Calculated properties

Al3 Ni1 Ru1 (I4mm, No. 107); PET-OMat-S (machine-learned potential); lowest q = 0 optical phonon frequency ν_opt (minus sign if imaginary): 151.8 cm-1
ordered Zr0.5Ti0.5O2 (P2/c, No. 13), (001) face, film thickness 7.7 Å; vdW-DF-C09 (remark: doubtful: it includes the strain energy of another functional's geometry); surface formation energy: 1.4 J m⁻²
ordered Hg0.5Mg0.5Se0.5Te0.5 (R3m, No. 160), (11-20) face, film thickness 6.7 Å; r2SCAN+D4; ionization potential (IP): 5.6 eV
Cr1 Ni1 Te2 (P-3m1, No. 164), (11-20) face, film thickness 6.0 Å; PBE (remark: doubtful); density of states within about 0.2 eV of the Fermi energy: 0.770 states/eV per atom; near-EF spin polarization: 10.97 %; largest on-site spin moment: 3.101 μ_B
C1 Hf1 N1 Zr1 (P3m1, No. 156), W incorporated on the Zr sublattice, 25% W-doped; LDA; density of states within about 0.4 eV of the Fermi energy: 0.269 states/eV per atom
ordered Ta1.5Nb0.5O5 (Amm2, No. 38), H incorporated on the O sublattice (site 3 of 6), 1/20 substitution; LDA (remark: doubtful: it includes the strain energy of another functional's geometry); energy of substitution: 4.9 eV
Al2 Ga1 Li3 O6 (C2/m, No. 12), Pb incorporated on the Al sublattice, 1/6 substitution; PBEsol; M_tot per cell: 0.925 μ_B; largest on-site spin moment: 0.248 μ_B
2H-MoSSe (P63mc), neutral Se-on-S antisite, 24-atom cell, from the pure elements; PET-OMat-S (machine-learned potential) (remark: doubtful: it includes the strain energy of another functional's geometry); formation energy: 0.4 eV